Pt(100) (Fm-3m)/HfSi(001) (Pnma) interface | r2SCAN+rVV10 | work of separation: 5.29 J/m² | shortest distance across: 2.28 Å | contact potential: 1.98 eV